Computed values

r²SCAN+rVV10 run on tetragonal AgZn₂AlTe₄ [I4̄2m] finished: electric field gradient Vzz at Ag = 1.30 ×10²¹ V/m², quadrupole asymmetry parameter for silver = 0.00, electric field gradient Vzz at Zn = 0.66 ×10²¹ V/m², quadrupole asymmetry parameter for zinc = 0.00, unsigned quadrupole coupling constant (QCC) of Zn = 1.94 MHz, highest NQR transition frequency for Zn = 0.583 MHz
r²SCAN run on Y3Mg3IrPd2 [P-62m] finished: electric field gradient Vzz at Y = -0.52 ×10²¹ V/m², quadrupole asymmetry parameter for yttrium = 0.50, electric field gradient Vzz at Mg = 0.95 ×10²¹ V/m², quadrupole asymmetry parameter for magnesium = 0.28, unsigned quadrupole coupling constant (QCC) of Mg = 4.59 MHz, highest NQR transition frequency for Mg = 1.36 MHz